amorphous InGaZnO4, O atom (bonded to 2 Ga and 1 Zn at 1.80 to 2.06 Å), defect-free, quenched sample 2; r2SCAN with semicore states (remark: such values missed their lab check; a learned potential made the glass); nuclear quadrupole coupling constant C_Q of ¹⁷O 5.60 MHz
hydroxylated monoclinic HfO₂(1̄11) with terminal and bridging OH densities of 2.3 and 2.3 nm⁻² respectively, band of the Hf-O stretch of OH bonded to two Hf (mixed with the skeletal bend at Hf bonded to three Br and three O; one mode per cell) at the reacting site after the step O-H* + HfBr4 → O-HfBr3* + HBr, 1.3 nm² per periodic cell; rev-vdW-DF2 (remark: not checked against measurements; the product may have lower forms; less sure, as it couples to atoms that were held); infrared band strength per cell for out-of-plane polarisation 6.5 km/mol
*CH₃ + *O → *CH₂ + *OH on Ru(101̄5); rev-vdW-DF2; TS C···H distance (bond cleavage) 1.38 Å; r(H···O) of the newly forming bond in the transition structure 1.27 Å; TS imaginary mode frequency with a frozen slab (absolute value) 1461 cm^-1; net Bader charge of the adsorbate at the transition state -1.04 e; ZPE difference between transition state and initial state -0.16 eV
α-cristobalite SiO2(101) with 4.9 single silanols per nm², C atom (in C9H17N2Zr; bonded to H, 2 C and Zr; one of 5 alike) of the adsorbed product of the step O-H* + ZrCp(NMe2)3 → O-Zr(C5H5)(NMe2)2* + HNMe2, coverage 0.61 per nm²; PBEsol ΔSCF on r2SCAN+rVV10 geometries (remark: its lab check passed, but had no case like this; the product may have lower forms); BE(C 1s) relative to E_vac of the surface prior to adsorption (single-line experimental calibration) 290.25 eV